* AlGa2BAs4 in R3m: GFN1-xTB (tight binding) B0 75 GPa
* ZrWSn2Se4S4 in P-1: PET-MAD-S 1.6 (machine-learned potential) G_Hill 22.71 GPa, Hill Young's modulus EH 56.24 GPa, max. Γ phonon freq. (computed cell) 344.4 1/cm, Poisson's ratio from the Hill-averaged bulk and shear moduli 0.238, polycrystalline longitudinal elastic wave velocity vl 3.536 km/s, S-wave velocity of the polycrystalline material 2.072 km/s
* GaSb6P2As5 in R3m: PET-OMat-S (machine-learned potential) average volume per atom 28.9 Å³/atom
* InGaAlN3 in P3m1, -2% biaxial strain in the (11-20) plane: B1WC theoretical direct gap Eg,dir 1.984 eV
* Ba2TiSnO6 in Fm-3m, at 1.5 GPa: MS1 average volume per atom 13.4 Å³/atom
* SiGe in P6_3mc: GW (G0W0@HSE06) theoretical Eg 1.28 eV; vs measured: Si0.5Ge0.5 (alloy, amorphous): optical gap 1.45 eV (film, hydrogenated a-Si,Ge:H, about 50 at.% Ge, glow discharge, Tauc plot)
* BrF5 in Cmc21: r2SCAN+D3(BJ) lattice parameter a 6.359 Å, lattice parameter b 7.143 Å, c 7.831 Å, density 3.266 g/cm^3; vs measured: density 3.09 g/cm³ (212 K)
* NaPSSe2 in Immm: r2SCAN+SOC average volume per atom 27.5 Å³/atom
* AsF4 in P1, at 6 GPa: HSE06+D3(BJ) average volume per atom 11.5 Å³/atom
* AlGa2B2N5 in Imm2, at 2 GPa: HISS theoretical Eg 4.94 eV
* Al2LiS3I in Cm: DFT-PBEsol lowest zone-center optical phonon frequency (negative if imaginary) 36.34 1/cm, average high-frequency dielectric constant 4.590, polarization-averaged long-wavelength refractive index 2.142
* Al2Au2MgSr in P-3m1: DFT-PBEsol average volume per atom 21.3 Å³/atom
* CaSr4O5 in I4/m: r2SCAN+D3(BJ) average high-frequency dielectric constant 3.529, polarization-averaged long-wavelength refractive index 1.879, birefringence Δn (ne − no) -0.001
* TaSnTiSe6 in P3m1: rVV10 ΔHf -0.66 eV per atom
* MnTi2B2 in Cmmm: DFT-PBEsol (remark: without LO-TO splitting) highest optical phonon frequency at Γ 811 1/cm
* AlGa5P4As2 in P3m1, +2% uniaxial strain along [11-20], other dimensions held: DFT (r2SCAN) (remark: without LO-TO splitting) highest optical phonon frequency at Γ 456 1/cm
* RuZrLiAs in F-43m: SCAN+rVV10 average volume per atom 14.7 Å³/atom
* NbWC in P3m1: DFT-PBEsol lowest zone-center optical phonon frequency (negative if imaginary) 174.3 1/cm, basal-plane ρe-ph at 300 K 11.85 μΩ cm, c-axis ρe-ph at 300 K 9.257 μΩ cm, electron-phonon coupling strength λ 0.325, mean free path of electrons at 300 K 10.31 nm
* CsScBiH in P3m1: PET-MAD-S 1.6 (machine-learned potential) ΔHf -0.54 eV per atom
* Al2O3 in P6_3/mmc, at 12 GPa: AM05 theoretical direct gap Eg,dir 4.611 eV; vs measured: Al2O3 (sapphire, R-3c) at ambient pressure: band gap 9.0 eV
* In2O3 in Pbcn, +3% biaxial strain in the (010) plane, other dimensions held: DFT-PBEsol lowest zone-center optical phonon frequency (negative if imaginary) 88.66 1/cm
* AlB4P3As2 in R3m, at 6 GPa: DFT (r2SCAN) theoretical Eg 0.28 eV
* SiO2 in C2, -2.4% biaxial strain in the (010) plane: GW (G0W0@HSE06) theoretical Eg 9.35 eV; vs measured: unstrained SiO2 (amorphous, fused silica): band gap 9.0 eV (298 K)
* AlSiP in P3m1, -4.5% uniaxial strain along [0001]: WC strain energy Es 20.73 meV/atom, uniaxial stress (+ tensile, − compressive) -7.013 GPa
* InSc2N in R-3m: SevenNet-0 (machine-learned potential) lowest zone-center optical phonon frequency (negative if imaginary) 79.34 1/cm
* CsKCaH4 in I4mm: DFT (r2SCAN) lowest zone-center optical phonon frequency (negative if imaginary) 59.81 1/cm, average high-frequency dielectric constant 2.881, polarization-averaged long-wavelength refractive index 1.697, birefringence Δn (ne − no) -0.016
* Sn3Si6C in Cm: TASK hole eff. mass (directional harmonic avg.) 0.180 mₑ
* ReLi3O4 in I-42m: GW (G0W0@r2SCAN) theoretical direct gap Eg,dir 2.611 eV
* Cu2ScLuO2Te2 in P4mm: DFT-PBEsol (remark: without LO-TO splitting) highest optical phonon frequency at Γ 515 1/cm
* Ba4Bi2O in I4mm: DFT (LDA) theoretical direct gap Eg,dir 0.549 eV
* VZr2HfN4 in Pmmm: DFT-PBEsol average volume per atom 11.0 Å³/atom
* Pt2RhAl in P4/mmm: HISS theoretical Eg 0.00 eV